Hf3Si (Pm-3m) by LDA => V/N 18.2 Å³/atom